DFT results

We ran MACE-MPA-0 (machine-learned potential) on Au1 Mn3 Ti2 (space group P63/mmc) and found that its frequency of the lowest Γ-point optical mode (negative values denote imaginary frequencies) is 70.69 cm-1.